With LC-ωPBE + transition-state theory with a kT/h prefactor, we obtain for silicon dangling bond with two Si neighbors and one O neighbor, near the interface between Si(001) and SiO2 (1.2 Å into the Si from interface 1, total charge 0, reaction: Si• + NH3 → Si-NH2 + H) (remark: one path at one site in one model; the released atom ends up bonded, not free; an end point may not be fully relaxed; more than one step, with one saddle converged; not checked against measurements) a log10(k_f/s⁻¹) with zero-point energy correction at 125 °C of 7.7 and a log10(k_f/s⁻¹) with zero-point energy correction at 400 °C of 10.1.
Calculations on a trivalent carbon defect bonded to three silicon atoms near the interface of SiO2 on the polar faces of 4H-SiC (0.8 Å into the 4H-SiC from interface 2, the C face, (000-1), of 4H-SiC against SiO2, total charge 0, reaction: C• + NH3 → C-NH2 + H) with HSE06 + transition-state theory with a kT/h prefactor (remark: one path at one site in one model; not checked against measurements) yield a log10(k_f/s⁻¹) with zero-point energy correction at 125 °C of -27.0, a log10(k_f/s⁻¹) with zero-point energy correction at 400 °C of -10.5, a log10 k_r (s⁻¹, ZPE-corrected, T = 125 °C) of -1.3 and a log10 k_r (s⁻¹, ZPE-corrected, T = 400 °C) of 4.7.